MgTiZnPt [F$\bar{4}$3m] by DFT (PBEsol) => intrinsic resistivity at 300 K 60 uOhm cm
ZrSnO$_{4}$ [I4$_{1}$md] by DFT (LDA) => SnO$_{2}$–ZrO$_{2}$ mixing energy (P42/mnm endmembers as reference) 40.41 meV atom⁻¹
ZrSiO$_{4}$ [I$\bar{4}$m2] by rSCAN => computed lowest direct band-gap energy E$_{dir}$ 3.800 eV
InScO$_{3}$ [R32] by vdW-DF => effective mass of electrons 0.37 mₑ
V$_{5}$Mo$_{2}$ [I4/mmm], fixed Ta$_{5}$Mo$_{2}$ cell by DFT (r2SCAN) (remark: without LO-TO splitting) => highest-frequency Γ mode without LO–TO splitting 200 cm-1
In$_{2}$NP [Pmc2$_{1}$] by DFT (PBEsol) => E$_{form}$ 0.0 eV per atom
Ra2AsI [R-3m], -2% uniaxial strain along [11-20] by DD-r2SCANH => computed electronic band gap 2.4 eV
Pb$_{5}$HgS$_{6}$ [P$\bar{3}$m1] by DFT (r2SCAN) => effective mass of electrons 0.20 mₑ
alpha-SrSiO$_{3}$ [C2/c] by evGW@r2SCAN => computed lowest direct band-gap energy E$_{dir}$ 7.955 eV
InLaTe$_{2}$ [R3m] by vdW-DF2 => cell volume per atom 43 Å3/atom
Ca2Au2AsP [P3m1] by PET-MAD-S 1.6 (machine-learned potential) => Voigt–Reuss–Hill shear modulus 33.51 GPa, VRH Young's modulus 86.27 GPa, C11 148.6 GPa, C12 70.79 GPa, C13 31.45 GPa, C33 84.38 GPa
Hf$_{4}$SSe$_{7}$ [P3m1] by optB88-vdW => effective mass of electrons 0.49 mₑ
CdPb2Sn2Te5 [Imm2], on the lattice of MgPb2Sn2Te5 by DFT (r2SCAN) => electronic density of states near the Fermi level (within about 0.2 eV) 0.055 states/eV per atom
KSrP [F$\bar{4}$3m] by DFT (PBEsol) => E$_{form}$ -0.7 eV per atom
orthorhombic MgCuO2 [Cmme], -1.5% [010] uniaxial strain by hybrid DFT (HSE06) (remark: without LO-TO splitting) => highest-frequency Γ mode without LO–TO splitting 590 cm-1
Sr$_{2}$CuSn$_{3}$ [Cm] by DFT (PBEsol) => bulk elastic modulus 45 GPa
V$_{3}$Mn$_{6}$Zn$_{2}$Cd [Cmmm] by r2SCAN+rVV10 (remark: doubtful: it includes the strain energy of another functional's geometry) => E$_{form}$ -0.2 eV per atom
BaSbAsO$_{6}$ [P312] by PET-OMAD-S+D3(BJ) (machine-learned potential) => softest optical mode frequency at q = 0 (negative if unstable) 97.59 cm-1, direction-averaged lattice contribution to the thermal conductivity at room temperature 6.437 W m-1 K-1, phonon thermal conductivity perpendicular to the c-axis at room temperature 7.614 W m-1 K-1, lattice thermal conductivity in the c direction at room temperature 4.082 W m-1 K-1, average lattice thermal conductivity of the isotopically pure crystal at room temperature 6.465 W m-1 K-1
FePt$_{2}$Ni [P4/mmm], under uniaxial strain of -2.25% in the [001] direction, other dimensions fixed by PBEsol+DMFT => maximum long-time d-shell magnetic moment in the paramagnetic phase 2.768 μ_B, instantaneous d-shell moment (maximum over sites) 2.942 μ_B
YTiRuAg [P4mm] by PET-MAD-S 1.6 (machine-learned potential) => Voigt–Reuss–Hill shear modulus 45.77 GPa, VRH Young's modulus 118.9 GPa, C11 205.4 GPa, C12 47.66 GPa, C13 60.52 GPa, C33 145.7 GPa
HgTe [F-43m] by DFT (PBEsol) => bulk elastic modulus 42 GPa [lab value: bulk modulus = 44 GPa (cubic ZnS type, mean cation polyhedral modulus, equals crystal's by symmetry)]
ScInGa$_{2}$N$_{4}$ [Cm] by HSE12s => computed electronic band gap 2.8 eV
K$_{4}$SiGeAs$_{4}$ [I222] by ωB97X => computed lowest direct band-gap energy E$_{dir}$ 6.085 eV
CoAlCu [I4mm] by hybrid DFT (HSE06) => electronic density of states near the Fermi level (within about 0.2 eV) 0.272 states/eV per atom, ⟨v$_{F}$⟩ 7.295 10⁵ m/s, Voigt–Reuss–Hill shear modulus 85.66 GPa, VRH Young's modulus 218.5 GPa, Poisson's ratio (Voigt–Reuss–Hill average) 0.275, longitudinal sound velocity v$_{l}$ (polycrystalline) 6.238 km/s